DFT results

| Compound | Symmetry | Case | Functional | Remark | Result |
|---|---|---|---|---|---|
| TaHfN$_{2}$ | P$\bar{3}$m1 | Zr dopant on a Hf site, 1/9 substitution | DFT-r2SCAN | - | a 3.003 Å; length of lattice vector c 5.826 Å; ⟨d⟩ from the doped site to its 6 NNs 2.344 Å; change in average atomic volume 0.270 % |
| Mn$_{2}$VNb(110) slab | P4/mmm | 8.3-Å-thick slab | DFT-PBEsol | doubtful | net spin moment 0.20 μ_B/atom |
| SrFeRhAs2 | I-4m2 | - | DFT-r2SCAN | - | density of states within about 0.2 eV of the Fermi energy 0.412 states/eV per atom |
| bcc Na | - | neutral single vacancy, 32 atoms per supercell | DFT (LDA) | doubtful | density of states within about 0.4 eV of the Fermi energy 0.529 states/eV per atom |